Calculated properties

Q: What does r²SCAN give for Cd on Cu's site in Cu2O (Pn-3m)?
A: The number of unpaired electrons per defect of charge +1 is 0.0, the number of unpaired electrons per defect of charge 0 is 1, the number of unpaired electrons per defect of charge -1 is 0.0 and the Cd local moment for q = 0 (PAW sphere) is 0.12 μB.

Q: What does r²SCAN give for tungsten incorporated on the zirconium sublattice in baddeleyite (ZrO2) (remark: the spin is unsure)?
A: The number of unpaired electrons per defect of charge +2 is 0.0, the number of unpaired electrons per defect of charge +1 is 1, the number of unpaired electrons per defect of charge 0 is 2, the number of unpaired electrons per defect of charge -1 is 1, the number of unpaired electrons per defect of charge -2 is 0.0 and the W local moment for q = +1 (PAW sphere) is 0.83 μB.

Task: estimate the r2SCAN+rVV10 result for chlorine incorporated on the nitrogen sublattice in h-BN (P6_3/mmc).
Answer: number of unpaired electrons per defect of charge +2 0.0, number of unpaired electrons per defect of charge +1 1, number of unpaired electrons per defect of charge 0 0.0, number of unpaired electrons per defect of charge -2 0.0 and Cl local moment for q = +1 (PAW sphere) 0.07 μB

Task: estimate the r²SCAN result for silver incorporated on the aluminum sublattice in corundum (Al2O3) (remark: the spin is unsure).
Answer: number of unpaired electrons per defect of charge +2 0.0, number of unpaired electrons per defect of charge +1 1, number of unpaired electrons per defect of charge 0 2, number of unpaired electrons per defect of charge -1 1, number of unpaired electrons per defect of charge -2 0.0 and Ag local moment for q = +1 (PAW sphere) 0.33 μB

Q: What does r²SCAN give for interstitial As in ScAl7N8 (Cm) (an ordered alloy) (remark: the spin is unsure; a lower state may be missing)?
A: The number of unpaired electrons per defect of charge +5 is 0.0, the number of unpaired electrons per defect of charge +3 is 0.0, the number of unpaired electrons per defect of charge +1 is 2, the number of unpaired electrons per defect of charge 0 is 1, the number of unpaired electrons per defect of charge -1 is 0.0 and the As local moment for q = +1 (PAW sphere) is 0.53 μB.

Q: What does r²SCAN give for an interstitial phosphorus atom in zincblende Ge0.5Si0.5 (remark: the spin is unsure; a lower state may be missing)?
A: The number of unpaired electrons per defect of charge +1 is 0.0, the number of unpaired electrons per defect of charge 0 is 1, the number of unpaired electrons per defect of charge -1 is 0.0 and the P local moment for q = 0 (PAW sphere) is 0.27 μB.

Task: estimate the r²SCAN result for silver incorporated on the indium sublattice in ordered In0.125Al0.875N (Cm) (ordered alloy) (remark: the spin is unsure).
Answer: number of unpaired electrons per defect of charge +1 3, number of unpaired electrons per defect of charge 0 2, number of unpaired electrons per defect of charge -1 1, number of unpaired electrons per defect of charge -2 0.0, Ag local moment for q = +1 (PAW sphere) 0.56 μB and Ag local moment for q = 0 (PAW sphere) 0.44 μB

Q: What does r²SCAN give for barium incorporated on the gallium sublattice in zincblende GaAs?
A: The number of unpaired electrons per defect of charge +1 is 0.0, the number of unpaired electrons per defect of charge 0 is 1, the number of unpaired electrons per defect of charge -1 is 0.0 and the Ba local moment for q = 0 (PAW sphere) is 0.03 μB.

Task: estimate the r2SCAN+rVV10 result for interstitial Ag in 2H-WSe2 (P63/mmc) (remark: the spin is unsure; a lower state may be missing).
Answer: number of unpaired electrons per defect of charge +1 0.0, number of unpaired electrons per defect of charge 0 1 and Ag local moment for q = 0 (PAW sphere) 0.08 μB

Task: estimate the r²SCAN result for germanium incorporated on the sulfur sublattice in zincblende CdS (F-43m) (remark: the spin is unsure).
Answer: number of unpaired electrons per defect of charge +4 0.0, number of unpaired electrons per defect of charge +2 0.0, number of unpaired electrons per defect of charge 0 2, number of unpaired electrons per defect of charge -1 1, Ge local moment for q = 0 (PAW sphere) 0.53 μB and Ge local moment for q = -1 (PAW sphere) 0.26 μB

Task: estimate the r²SCAN result for Tl on Si's site in diamond cubic Si (Fd-3m).
Answer: number of unpaired electrons per defect of charge 0 1, number of unpaired electrons per defect of charge -1 0.0 and Tl local moment for q = 0 (PAW sphere) 0.08 μB

Task: estimate the r²SCAN result for tin incorporated on the niobium sublattice in ferroelectric LiNbO3.
Answer: number of unpaired electrons per defect of charge +3 0.0, number of unpaired electrons per defect of charge 0 1 and number of unpaired electrons per defect of charge -1 0.0

Task: estimate the r²SCAN result for W on Al's site in α-AlF3 (R-3c) (remark: the spin is unsure).
Answer: number of unpaired electrons per defect of charge +3 0.0, number of unpaired electrons per defect of charge +2 1, number of unpaired electrons per defect of charge +1 2, number of unpaired electrons per defect of charge 0 3, number of unpaired electrons per defect of charge -1 2 and number of unpaired electrons per defect of charge -2 3

Q: What does r²SCAN give for an interstitial boron atom in α-quartz SiO2 (P3_221) (remark: the spin is unsure; a lower state may be missing)?
A: The number of unpaired electrons per defect of charge +3 is 0.0, the number of unpaired electrons per defect of charge +1 is 0.0, the number of unpaired electrons per defect of charge -1 is 0.0, the number of unpaired electrons per defect of charge -2 is 1 and the B local moment for q = -2 (PAW sphere) is 0.27 μB.

Q: What does r²SCAN give for strontium incorporated on the carbon sublattice in 4H-SiC (P6_3mc) (Wyckoff 2a site, 4-fold coordinated by Si, mean neighbour distance 1.89 Å) (remark: a lower state may be missing; the spin is unsure)?
A: The number of unpaired electrons per defect of charge +1 is 1 and the Sr local moment for q = +1 (PAW sphere) is 0.19 μB.

Q: What does r²SCAN give for S on O's site in tetragonal BaTiO3 (P4mm) (on the 1b site with 2 Ti neighbours at a mean 2.05 Å) (remark: the perfect host is probably unstable at 0 K)?
A: The number of unpaired electrons per defect of charge +3 is 1, the number of unpaired electrons per defect of charge +2 is 0.0, the number of unpaired electrons per defect of charge 0 is 0.0 and the S local moment for q = +3 (PAW sphere) is 0.32 μB.

Q: What does r²SCAN give for Mo on Nb's site in B-Nb2O5 (C2/c) (remark: the spin is unsure)?
A: The number of unpaired electrons per defect of charge +1 is 0.0, the number of unpaired electrons per defect of charge 0 is 1, the number of unpaired electrons per defect of charge -1 is 2, the number of unpaired electrons per defect of charge -2 is 3, the Mo local moment for q = 0 (PAW sphere) is 0.71 μB and the Mo local moment for q = -1 (PAW sphere) is 1.22 μB.

Q: What does r²SCAN give for Rh on Ga's site in CuAu-ordered GaAlAs2 (P-4m2) (an ordered alloy) (remark: the spin is unsure)?
A: The number of unpaired electrons per defect of charge +2 is 0.0, the number of unpaired electrons per defect of charge +1 is 1, the number of unpaired electrons per defect of charge -2 is 2, the Rh local moment for q = +1 (PAW sphere) is 0.44 μB and the Rh local moment for q = -2 (PAW sphere) is 1.05 μB.

Task: estimate the r2SCAN+rVV10 result for niobium incorporated on the indium sublattice in ZB InP (remark: the spin is unsure).
Answer: number of unpaired electrons per defect of charge +2 0.0, number of unpaired electrons per defect of charge +1 1, number of unpaired electrons per defect of charge 0 2, Nb local moment for q = +1 (PAW sphere) 0.67 μB and Nb local moment for q = 0 (PAW sphere) 1.23 μB

Q: What does r²SCAN give for an interstitial fluorine atom in wurtzite ZnO (P6_3mc) (remark: a lower state may be missing)?
A: The number of unpaired electrons per defect of charge 0 is 1 and the number of unpaired electrons per defect of charge -1 is 0.0.

Q: What does r²SCAN give for yttrium incorporated on the hafnium sublattice in ordered Hf0.5Zr0.5O2 (P2_1) (ordered alloy)?
A: The number of unpaired electrons per defect of charge +1 is 0.0, the number of unpaired electrons per defect of charge 0 is 1 and the number of unpaired electrons per defect of charge -1 is 0.0.

Task: estimate the r²SCAN result for Sn on Ti's site in anatase TiO2 (I41/amd).
Answer: number of unpaired electrons per defect of charge +2 0.0, number of unpaired electrons per defect of charge +1 1 and number of unpaired electrons per defect of charge 0 0.0

Q: What does r²SCAN give for vanadium incorporated on the calcium sublattice in alpha-CaF2?
A: The number of unpaired electrons per defect of charge +3 is 0.0, the number of unpaired electrons per defect of charge +2 is 1, the number of unpaired electrons per defect of charge +1 is 2, the number of unpaired electrons per defect of charge 0 is 3, the number of unpaired electrons per defect of charge -1 is 4 and the number of unpaired electrons per defect of charge -3 is 4.

Q: What does r²SCAN give for bismuth incorporated on the tin sublattice in ordered inverse spinel Zn2SnO4 (P4_122)?
A: The number of unpaired electrons per defect of charge +1 is 0.0, the number of unpaired electrons per defect of charge 0 is 1, the number of unpaired electrons per defect of charge -1 is 0.0 and the Bi local moment for q = 0 (PAW sphere) is 0.12 μB.

Q: What does r²SCAN give for hafnium incorporated on the beryllium sublattice in wurtzite BeO (remark: the spin is unsure)?
A: The number of unpaired electrons per defect of charge +2 is 0.0, the number of unpaired electrons per defect of charge +1 is 1, the number of unpaired electrons per defect of charge 0 is 2, the number of unpaired electrons per defect of charge -1 is 1, the number of unpaired electrons per defect of charge -3 is 1 and the number of unpaired electrons per defect of charge -4 is 0.0.

Task: estimate the r²SCAN result for fluorine incorporated on the oxygen sublattice in zircon (ZrSiO4).
Answer: number of unpaired electrons per defect of charge +1 0.0, number of unpaired electrons per defect of charge 0 1 and number of unpaired electrons per defect of charge -1 0.0

Q: What does r²SCAN give for indium incorporated on the hafnium sublattice in HfO2 (Pca2_1)?
A: The number of unpaired electrons per defect of charge +1 is 0.0, the number of unpaired electrons per defect of charge 0 is 1 and the number of unpaired electrons per defect of charge -1 is 0.0.

Task: estimate the r²SCAN result for magnesium incorporated on the tantalum sublattice in ferroelectric LiTaO3 (remark: the spin is unsure).
Answer: number of unpaired electrons per defect of charge +3 2, number of unpaired electrons per defect of charge +1 0.0, number of unpaired electrons per defect of charge 0 1, number of unpaired electrons per defect of charge -1 0.0 and number of unpaired electrons per defect of charge -3 0.0

Q: What does r2SCAN+rVV10 give for an interstitial silicon atom in molybdenite (MoS2) (P6_3/mmc) (remark: the spin is unsure; a lower state may be missing)?
A: The number of unpaired electrons per defect of charge +2 is 0.0, the number of unpaired electrons per defect of charge +1 is 1, the number of unpaired electrons per defect of charge -2 is 0.0 and the Si local moment for q = +1 (PAW sphere) is 0.08 μB.

Task: estimate the r²SCAN result for sulfur incorporated on the oxygen sublattice in hafnon (HfSiO4).
Answer: number of unpaired electrons per defect of charge +4 0.0, number of unpaired electrons per defect of charge +2 0.0, number of unpaired electrons per defect of charge +1 1, number of unpaired electrons per defect of charge 0 0.0, number of unpaired electrons per defect of charge -2 0.0 and S local moment for q = +1 (PAW sphere) 0.49 μB

Q: What does r²SCAN give for an interstitial palladium atom in alpha-Si3N4 (remark: the spin is unsure; a lower state may be missing)?
A: The number of unpaired electrons per defect of charge +1 is 1, the number of unpaired electrons per defect of charge 0 is 0.0, the number of unpaired electrons per defect of charge -2 is 0.0, the number of unpaired electrons per defect of charge -4 is 0.0 and the Pd local moment for q = +1 (PAW sphere) is 0.72 μB.

Task: estimate the r²SCAN result for chromium incorporated on the aluminum sublattice in YAl3N4 (Cm) (ordered alloy, Wyckoff position 2a, coordinated by 4 N at an average distance of 1.95 Å).
Answer: number of unpaired electrons per defect of charge +3 0.0, number of unpaired electrons per defect of charge +2 1, number of unpaired electrons per defect of charge +1 2, number of unpaired electrons per defect of charge 0 3, number of unpaired electrons per defect of charge -1 4 and Cr local moment for q = +2 (PAW sphere) 1.04 μB